Crystal & System & Method & Remark & Activation energy Ea measured from the adsorbed state [eV] & ETS relative to the separated reactants [eV] & Reverse activation barrier Ea,r with respect to the adsorbed products [eV] \\
\hline
α-cristobalite SiO₂(101) surface with 4.9 single silanol groups/nm² & reaction O-WF5* + H → O-WF4* + HF (ligand's removal by a hydrogen atom; following O-H* + WF6 → O-WF5* + HF; the grafted W is bonded to one O of the surface), calculated in a cell of 1.63 square nanometers & HSE06-D3(BJ)//r²SCAN+rVV10 with a ωB97M-V cluster correction & not checked against measurements & 0.64 & 0.66 & 2.25 \\